According to HSE06//r²SCAN+rVV10, Br-substituted hydroxylated α-Al2O3(0001), initially 15.3 bridging OH per nm², with 5.1 per nm² of them replaced by Br (1.37 nm² cell) (remark: a rebuilt layer, which a real surface needn't reach) has an E_vac(modified) − E_vac(unmodified), each relative to the potential deep in the slab of 2.84 eV.

According to PBEsol on r²SCAN geometries, an added W atom in a-Mo2C (relaxed from the largest voids, mean over sites) (remark: not checked against measurements; a learned potential made the glass) has a solution energy relative to bulk W of 1.23 eV.

At the RPBE//r²SCAN+rVV10 level, the reaction Mg(C5H5)2(g) → MgC5H5* + C5H5* (dissociative adsorption; MgC5H5 goes to the Ga atom and C5H5 to the P atom) at two top atoms that face each other across a trough (bare Ga and bare P) on clean GaP(110) surface (1.25 nm² cell) (remark: not checked against measurements) shows a pre-reaction adsorption energy, negative when bound of 0.28 eV and an E(product) − E(separated reactants) of 1.60 eV.

According to r2SCAN, Al on Si's site in NiSi in Pnma (MnP type structure, 96-site supercell) (remark: not checked against measurements) has a site preference energy favouring this site over Al on the Ni site, under Si-rich conditions of 1.66 eV and a stabilization energy relative to an Al interstitial, Si-rich chemical-potential limit of 3.18 eV.

According to PBE0-D3(BJ)/SMD//B3LYP-D4, the aqueous cleavage of the Si-O bond of Si(OH)3-OSO2OH (a cluster model of SiO2 in sulfuric acid) by HO2⁻ (keeping its O-O bond) (3 further explicit waters, etchant at 1 mol/L, an alternative to the lowest path found, associative path) (remark: this method missed its lab check) has a ΔG‡(25 °C, largest rise from reactants or any earlier minimum) of 49.9 kJ mol⁻¹.

According to optB88-vdW//rev-vdW-DF2, the reaction Co(CH2CHCH2)(CO)3* → Co(CH2CHCH)(CO)3* + H* on Si-terminated CoSi2(111) precovered with 8.1 Cl per nm² (1.49 nm² cell) (remark: the same calculation in rev-vdW-DF2 missed its lab check on clean surfaces' barriers; the barrier may be too high, as the path starts above the reactants' lowest state; the layer rearranges into a higher form than its reference, and a lower one may exist) has a TS energy vs. gas-phase reactant of 1.42 eV.

At the rev-vdW-DF2//r²SCAN+rVV10 level, the etch step XeF2(g) → F (on 1 Ru) + XeF (on 2 Ru) (XeF2 breaking its Xe-F bond) on uncovered Ru(10-10) surface (0.92 nm² cell) (remark: not checked against measurements; its electronic state is in doubt; r2SCAN+rVV10's magnetism here may be an artefact) shows an energy of the product relative to the separated reactants of -2.82 eV.

According to rev-vdW-DF2, BP on WSSe in AbA Ca stacking, WSSe ordered Se-W-S from the bottom (sites lettered from the bottom, anions in capitals, strained to a common lattice) (remark: not checked against measurements; sensitive to the choice of valence shells) has a stacking energy relative to AbA Bc of 39.96 meV per unit cell and an interlayer distance between facing atomic planes of 3.536 Å.

At the harmonic transition-state theory on rev-vdW-DF2 level, cyclo[C(CHCHO)CHCHCHCH]_ad + O_ad → cyclo[C(CHCO)CHCHCHCH]_ad + OH_ad on the (100) surface of Rh (remark: this method missed its lab check on barriers) shows a log10 of the forward rate constant in s⁻¹ at 200 °C, per site at unit coverages of 2.2, a log10 of the forward rate constant in s⁻¹ at 300 °C, per site at unit coverages of 4.0, a log10 of the forward rate constant in s⁻¹ at 400 °C, per site at unit coverages of 5.2 and a log10 of the backward rate constant in site⁻¹ s⁻¹ at 300 °C and unit coverages of 3.4.

According to PBEsol, Pca2₁ ZrO2 with 3.12% V on cation sites and 1.56% N on anion sites (stress-free, one quasi-random Zr31VO63N cell, uniform polarization reversal with the polar and spacer layers swapping roles) (remark: not checked against measurements) has a polarisation switching barrier of 35.8 meV per formula unit, a reaction energy of polarization switching, E_final − E_initial, without dopant rearrangement of 7.1 meV per formula unit and a ferroelectric polarization P_s along c, half of the total reversal 2P_s of 51.1 μC/cm2.

According to r2SCAN, diffusion of the Be_In-V_In complex in zinc-blende indium phosphide in F-43m (path: the lowest for long-range travel, charge -4) (remark: the pair may not be bound; this method missed its lab check) has a migration volume (positive if pressure raises the barrier) of 8.8 Å³, a lowest slope of migration energy vs. tensile biaxial strain in the (001) plane among hop orientations of -58 meV/%, a dE_m/dε for in-plane biaxial strain, (001) plane (ε > 0 in tension, max. over orientations) of 13 meV/%, a minimum strain derivative of the migration barrier over orientations, uniaxial stress along [110] (tensile strain positive) of -47 meV/% and a maximum strain derivative of the migration barrier over orientations, uniaxial stress along [110] (tensile strain positive) of 37 meV/%.

At the r²SCAN on HSE06 geometries level, the Cu_i–Sn_Si center in c-silicon (charge 0, spin 1/2, about C2v symmetry, nucleus: Si with 4 Si at 2.35 to 2.36 Å, 4.8 Å from the atom with the most spin, mean of 2 alike) (remark: probably depends on the cell's size) shows a Voronoi atomic spin population ρ of 0.032 electrons.

According to harmonic transition-state theory on rev-vdW-DF2, the reaction NH3* + F* → NH2* + HF* on Hf/N-terminated HfN(100) (remark: this method missed its lab check on barriers; freeing the products takes more than this barrier; the path's real top is probably higher; only an estimate, as no saddle converged; a reactant or product has no intact minimum) has a log10 of the forward rate constant in s⁻¹ at 200 °C, per site at unit coverages of -4.7, a log10 of the forward rate constant in s⁻¹ at 300 °C, per site at unit coverages of -1.6 and a log10 of the forward rate constant in s⁻¹ at 400 °C, per site at unit coverages of 0.5.

According to r²SCAN+rVV10, the etch step (*O)3SiCl + H2O(g) → (*O)2SiCl(OH) + *OH (H2O breaking the Si-O back bond) on α-cristobalite SiO2(101) with 4.9 Cl per nm² (1.63 nm² cell) has a position of the slab's highest filled level prior to reaction, with the vacuum level set to zero of -8.57 eV, a position of the slab's lowest empty level prior to reaction, with the vacuum level set to zero of -1.77 eV and an out-of-plane dipole change per cell with the reaction products still adsorbed (relative to the surface before reaction, positive outwards) of 0.19 e Å.

At the optB88-vdW//rev-vdW-DF2 level, the SiI* ⟶ I* + Si* dissociation on the Si-terminated (110) facet of Mo5Si3 (remark: not checked against measurements) shows a reaction energy relative to isolated adsorbed species, without coadsorbate interactions of -0.33 eV.

At the r2SCAN level, an O atom (bonded to 2 Ga and 1 Zn; 3.13 Å from the defect) at interstitial H (charge -1; as a hydroxyl; nearest metals Zn at 2.3 Å, Ga at 2.5 Å, In at 2.7 Å, In at 3.0 Å and Ga at 3.1 Å) in amorphous In-Ga-Zn oxide (In:Ga:Zn = 2:3:1) (remark: such values missed their lab check; a learned potential made the glass; it may ionize in a larger cell; metals trap two of the electrons, and in HSE06 such forms are almost never as stable as charge +1; includes a lasting rearrangement of the glass) shows a ¹⁷O quadrupole coupling C_Q (eQV_zz/h) of 5.61 MHz and a η_Q of 0.53.